When an intermediate in the gas-phase ligand-exchange reaction W(CH$_{3}$)$_{6}$ + AlH$_{3}$ → WH(CH$_{3}$)$_{5}$ + AlH$_{2}$(CH$_{3}$) (singlet state, old and new bonds both present) is calculated with ωB97X-D3(BJ), the tungsten–carbon distance for the bond that the reaction cleaves is 2.41 Å, the MBO(W–C) for the bond broken during the reaction is 0.58, the aluminum–hydrogen distance for the bond that the reaction cleaves is 1.68 Å, the MBO(Al–H) for the bond broken during the reaction is 0.36, the d(W–H) for the bond formed by the reaction is 1.80 Å and the Mayer bond order for the tungsten–hydrogen bond established in the course of the reaction is 0.55.

We ran ωB97X-D3(BJ) on the transition state of the gas-phase silylation W(CH3)6 + Si2H6 → W(SiH3)(CH3)5 + SiH3CH3 (singlet path) and found that its breaking W–C bond length is 2.31 Å, its Mayer bond order for the W-C bond being cleaved is 0.61, its scissile Si–Si bond length is 2.68 Å, its breaking-bond Si-Si bond order (Mayer) is 0.30, its bond-forming W···Si distance is 2.65 Å and its MBO of the forming W–Si bond is 0.71.

We ran ωB97X-D3(BJ) on the gas-phase ligand exchange WCl5 + Al(C2H5)3 → W(C2H5)Cl4 + Al(C2H5)2Cl and found that its length of the new tungsten–carbon bond in the first reaction product is 2.08 Å, its MBO(W–C) for the new bond in the first product is 1.05, its net atomic charge of W in the first product by Hirshfeld partitioning is 0.52 e, its Al–Cl internuclear separation for the new bond in the second-listed product is 2.11 Å, its Mayer bond order of the second product's new aluminum–chlorine bond is 1.14 and its net charge on Al in the second product from Hirshfeld population analysis is 0.56 e.